Be2Si2P3As [Fmm2], P1 order with 67% unlike pairs; r²SCAN+rVV10; theoretical E_g 1.0 eV
Mg2RuCu [P4/mmm, no. 123]; optB88-vdW; D(E) averaged from about 0.2 eV below to about 0.2 eV above E_F 0.443 states/eV per atom; average v_F 4.614 10⁵ m/s
K2CdZnF6 [Fm-3m, no. 225], cell parameters taken from Rb2CdZnF6; GGA-PBEsol; compression modulus 63 GPa
Pb5HgSe6 [C2/m, no. 12], under biaxial strain of +1.5% in the (001) plane, other dimensions fixed; r²SCAN; strain energy per atom 4.134 meV atom⁻¹; avg. in-plane stress (+ = tension) 1.537 GPa